Task: estimate the PBEsol result for Sc6O [P-31m, No. 162].
Answer: bulk modulus K 72 GPa

Q: What does GW (G₀W₀@HSE06) give for zirconium(IV) nitride (Zr3N4) [R-3m, No. 166] (biaxially strained by -1.6% in the (0001) plane)?
A: The calculated electronic band gap is 1.6 eV.
Experiment gives unstrained Zr3N4 (cubic Th3P4 type, I-43d) a band gap of 1.6 eV (direct; spectroscopy combined with theory, soft X-ray spectroscopy).

Task: estimate the r2SCAN result for Ga2BP3 [Cmc21, No. 36].
Answer: a-axis lattice constant 10.89 Å, lattice parameter b 6.278 Å, cell length c 5.951 Å, density 3.971 g cm⁻³, mean nearest-neighbor separation 2.107 Å and minimum distance from P to its nearest neighbors 1.985 Å

Task: estimate the rev-vdW-DF2 result for α-mercury sulfide (biaxially strained by +1% in the (0001) plane) (remark: doubtful: two programs disagree under rev-vdW-DF2).
Answer: calculated electronic band gap 1.4 eV
When unstrained HgS (cinnabar (alpha), P3121) is measured, the band gap is 2.1 eV (direct).